Simulation summary

r2SCAN predicts that the V(Rh)^{×} defect in Ti2RhCo5 (I4/mmm, no. 139) (32-atom supercell) has a mean outward NN displacement Δr around the defect of -0.072 angstrom and a maximum host-atom displacement Δr_max of 0.105 angstrom.

r2SCAN+D3(BJ) gives the V(Pt)^{×} defect (next to 6 Se) in Hf2Pt2S3Se5 (P3m1, no. 156) (48-atom supercell) a mean outward NN displacement Δr around the defect of -0.130 angstrom and a maximum host-atom displacement Δr_max of 0.888 angstrom.

r2SCAN gives a neutral vanadium antisite on the Au site in V4AuSiC2 (P-6m2, no. 187) (32-atom supercell) a mean outward NN displacement Δr around the defect of -0.025 angstrom and a maximum host-atom displacement Δr_max of 0.052 angstrom.

r2SCAN gives a neutral N vacancy (site 2 of 4) in Zr5Ti3N8 (Cmm2) (32-atom cell) a mean outward NN displacement Δr around the defect of 0.074 angstrom and a maximum host-atom displacement Δr_max of 0.140 angstrom.

r2SCAN predicts that the V(Ir)^{×} defect in Ir2Al3 (P-3m1, no. 164) (45-atom supercell) has a mean outward NN displacement Δr around the defect of 0.060 angstrom and a maximum host-atom displacement Δr_max of 0.224 angstrom.

r2SCAN predicts that a neutral Hg-on-Zn antisite (next to 2 Se and 2 Te) in Hg3Zn2Se2Te3 (Cm) (30-atom cell) has a mean outward NN displacement Δr around the defect of 0.171 angstrom and a maximum host-atom displacement Δr_max of 0.182 angstrom.

r2SCAN predicts that the V(Zn)^{×} defect (site 6 of 7) in Zn7S2Te5 (R3m, no. 160) (42-atom supercell) has a mean outward NN displacement Δr around the defect of -0.152 angstrom and a maximum host-atom displacement Δr_max of 0.198 angstrom.

r2SCAN gives the Al(Ge)^{×} defect in Ni9AlGe2 (P4/mmm, no. 123) (48-atom supercell) a mean outward NN displacement Δr around the defect of -0.001 angstrom and a maximum host-atom displacement Δr_max of 0.020 angstrom.

r2SCAN gives the V(Sb)^{×} defect (site 1 of 3) in Sr2CaPd3Sb4 (P-4m2, no. 115) (30-atom supercell) a mean outward NN displacement Δr around the defect of 0.098 angstrom and a maximum host-atom displacement Δr_max of 0.188 angstrom.

r2SCAN predicts that the V(N)^{×} defect (next to 6 Ta) in Ta2MoN3 (P-6m2, no. 187) (24-atom supercell) has a mean outward NN displacement Δr around the defect of 0.001 angstrom and a maximum host-atom displacement Δr_max of 0.025 angstrom.

r2SCAN predicts that the V(Sc)^{×} defect (3-fold site) in Sc4BiAs2 (P2_1/m, no. 11) (28-atom supercell) has a mean outward NN displacement Δr around the defect of -0.038 angstrom and a maximum host-atom displacement Δr_max of 0.271 angstrom.

r2SCAN gives a neutral Te vacancy in Ca2TeO5 (C2/c) (32-atom cell) a mean outward NN displacement Δr around the defect of -0.170 angstrom and a maximum host-atom displacement Δr_max of 1.264 angstrom.

r2SCAN gives the V(Mg)^{×} defect (site 1 of 3) in Mg5Rh6Bi (C2/m, no. 12) (36-atom supercell) a mean outward NN displacement Δr around the defect of -0.030 angstrom and a maximum host-atom displacement Δr_max of 0.064 angstrom.

r2SCAN gives the V(Li)^{×} defect (site 2 of 3) in Li3LaAt6 (C2, no. 5) (30-atom supercell) a mean outward NN displacement Δr around the defect of 0.047 angstrom and a maximum host-atom displacement Δr_max of 0.079 angstrom.

r2SCAN predicts that a neutral Bi vacancy in SrBiAs (Cmcm) (30-atom cell) has a mean outward NN displacement Δr around the defect of -0.072 angstrom.

r2SCAN predicts that the V(O)^{×} defect (site 1 of 3) in SrCaHf2O6 (Imm2, no. 44) (30-atom supercell) has a mean outward NN displacement Δr around the defect of -0.002 angstrom and a maximum host-atom displacement Δr_max of 0.225 angstrom.

r2SCAN gives a neutral Si vacancy (site 3 of 5) in Pt7PdGe3Si5 (Pm) (32-atom cell) a mean outward NN displacement Δr around the defect of 0.019 angstrom and a maximum host-atom displacement Δr_max of 0.132 angstrom.

r2SCAN gives the Sr(Ba)^{×} defect in Ba4SrSn3O12 (Im-3m, no. 229) (40-atom supercell) a mean outward NN displacement Δr around the defect of -0.036 angstrom and a maximum host-atom displacement Δr_max of 0.039 angstrom.

r2SCAN gives the V(Br)^{×} defect in Cs2NaAsBr6 (Fm-3m, no. 225) (30-atom supercell) a mean outward NN displacement Δr around the defect of -0.113 angstrom and a maximum host-atom displacement Δr_max of 0.326 angstrom.

PBEsol gives the Fe(Si)^{×} defect in ScFe4Si2 (P4_2/mnm, no. 136) (28-atom supercell) a mean outward NN displacement Δr around the defect of -0.026 angstrom and a maximum host-atom displacement Δr_max of 0.072 angstrom.

r2SCAN gives a neutral Ge-on-Ti antisite (next to 4 Ge and 1 Si) in Ti2V2GeSi (P4mm) (24-atom cell) a mean outward NN displacement Δr around the defect of 0.062 angstrom and a maximum host-atom displacement Δr_max of 0.085 angstrom.

r2SCAN predicts that the Ga(Sb)^{×} defect in In3Ga2P4Sb (P1, no. 1) (40-atom supercell) has a mean outward NN displacement Δr around the defect of -0.132 angstrom and a maximum host-atom displacement Δr_max of 0.241 angstrom.

HSE06 predicts that the V(Se)^{×} defect in CsHSe (R3m, no. 160) (36-atom supercell) has a mean outward NN displacement Δr around the defect of -1.326 angstrom and a maximum host-atom displacement Δr_max of 1.326 angstrom.

r2SCAN predicts that the Ta(Nb)^{×} defect in TiTa2NbC4 (P4/mmm, no. 123) (32-atom supercell) has a mean outward NN displacement Δr around the defect of -0.015 angstrom and a maximum host-atom displacement Δr_max of 0.017 angstrom.